[RPBE//r2SCAN+rVV10] solid NiCl₂ (space group R-3m), etch reaction NiCl2(s) + N2H4(g) → NiCl2(N2H4)(g) (remark: only r2SCAN+rVV10 has a lab check's verdict): overall reaction energy, normalised to the number of atoms removed = 0.01 eV
[rev-vdW-DF2//r2SCAN+rVV10] CuI(110), reaction Cu* + I* + 2 CO(g) → Cu vacancy + CuI(CO)2(g) at a top Cu atom (originally bonded to 3 I), surface unit cell of 1.52 nm² (remark: not checked against measurements; includes a rearrangement of the surface; the vacancy's form may be peculiar to r2SCAN+rVV10): overall reaction energy, normalised to the number of atoms removed = 0.73 eV
[RPBE//r2SCAN+rVV10] solid LaF₃ (space group P-3c1), etch reaction LaF3(s) + 2 CO(g) → LaF3(CO)2(g) (remark: only r2SCAN+rVV10 has a lab check's verdict): overall reaction energy, normalised to the number of atoms removed = 2.01 eV
[r2SCAN+rVV10] solid BaF₂ (space group Fm-3m), etch reaction BaF2(s) + HI(g) → BaFI(g) + HF(g): overall reaction energy, normalised to the number of atoms removed = 3.60 eV
[r2SCAN+rVV10] HfF4(100), reaction Hf* + 4 F* + 4 HCl(g) → Hf vacancy + HfCl4(g) + 4 HF(g) at a top Hf atom (originally bonded to 6 F), 1.52 nm² cell (remark: this method missed its lab check on which materials etch): overall reaction energy, normalised to the number of atoms removed = 4.41 eV
[rev-vdW-DF2//r2SCAN+rVV10] solid ZnO (space group P63mc), etch reaction ZnO(s) + 2 HCl(g) + pyridine(g) → ZnCl2(py)(g) + H2O(g) (py = pyridine) (remark: only r2SCAN+rVV10 has a lab check's verdict): overall reaction energy, normalised to the number of atoms removed = -1.16 eV
[HSE06-D3(BJ)//r2SCAN+rVV10] bulk In2O3 (space group Ia-3), etch reaction 1/2 In2O3(s) + 3 HCl(g) + 2 CH3CN(g) → InCl3(CH3CN)2(g) + 1.5 H2O(g) (remark: only r2SCAN+rVV10 has a lab check's verdict): overall reaction energy, normalised to the number of atoms removed = -1.68 eV
[r2SCAN+rVV10] chlorinated m-HfO₂(1̄11) with 9.2 Cl/nm², reaction Hf* + 4 Cl* + 2 H(Me2amd)(g) → Hf vacancy + HfCl2(Me2amd)2(g) + 2 HCl(g) (Me2amd = N,N'-dimethylacetamidinate) at a top Hf atom (originally bonded to 4 O and 3 Cl), surface unit cell of 1.31 nm² (remark: this method missed its lab check on which materials etch; includes the strain of a crowded layer; may include a rearrangement of the surface): overall reaction energy, normalised to the number of atoms removed = 1.59 eV
[RPBE//r2SCAN+rVV10] Rh(111) with an adatom, reaction Rh* + 2 HCl(g) + CO(g) → RhCl2(CO)(g) + H2(g) at the added Rh atom (originally bonded to 3 Rh), 1.55 nm² cell (remark: not checked against measurements; its electronic state is in doubt; r2SCAN+rVV10's magnetism here may be an artefact): overall reaction energy, normalised to the number of atoms removed = -0.83 eV
[r2SCAN+rVV10] solid MgF₂ (space group P42/mnm), etch reaction MgF2(s) + pyridine(g) → MgF2(py)(g) (py = pyridine): overall reaction energy, normalised to the number of atoms removed = 2.88 eV
[rev-vdW-DF2//r2SCAN+rVV10] Co(0001) with a single adatom, reaction Co* + 3 CO(g) → Co(CO)3(g) at the added Co atom (originally bonded to 3 Co), surface unit cell of 1.31 nm² (remark: not checked against measurements): overall reaction energy, normalised to the number of atoms removed = -1.72 eV
[RPBE//r2SCAN+rVV10] ZnF₂(110) plus one ZnF₂ unit, reaction Zn* + 2 F* + Sn(acac)2(g) → ZnF(acac)(g) + SnF(acac)(g) at the added Zn atom (originally bonded to 5 F), surface unit cell of 1.65 nm² (remark: r2SCAN+rVV10 missed its lab check on which materials etch): overall reaction energy, normalised to the number of atoms removed = -0.11 eV
[r2SCAN+rVV10] CaF2(111), reaction Ca* + 2 F* + 2 Al(CH3)3(g) → Ca vacancy + Ca(CH3)2(g) + 2 AlF(CH3)2(g) at a top Ca atom (originally bonded to 7 F), 1.52 nm² cell (remark: this method missed its lab check on which materials etch): overall reaction energy, normalised to the number of atoms removed = 7.83 eV
[r2SCAN+rVV10] amorphous GaF₃ model, reaction Ga* + 3 F* + 3 SiCl4(g) → Ga vacancy + GaCl3(g) + 3 SiFCl3(g) at a top Ga atom (originally bonded to 5 F), surface unit cell of 1.39 nm² (remark: this method missed its lab check on which materials etch; one site of one small amorphous model): overall reaction energy, normalised to the number of atoms removed = 0.33 eV
[rev-vdW-DF2//r2SCAN+rVV10] HfF₄(100), reaction Hf* + 4 F* + 3 CH3COOH(g) → Hf vacancy + HfF(CH3COO)3(g) + 3 HF(g) at a top Hf atom (originally bonded to 6 F), surface unit cell of 1.52 nm² (remark: r2SCAN+rVV10 missed its lab check on which materials etch): overall reaction energy, normalised to the number of atoms removed = 3.02 eV
[ωB97M-V//r2SCAN+rVV10] (110) face of rutile SnO₂ without adsorbates, reaction Sn* + 4 Hacac(g) → Sn vacancy holding 4 H + Sn(acac)4(g) at a top Sn atom (originally bonded to 5 O), surface unit cell of 1.29 nm² (remark: r2SCAN+rVV10 missed its lab check on which materials etch; sensitive to the slab's thickness): overall reaction energy, normalised to the number of atoms removed = -1.49 eV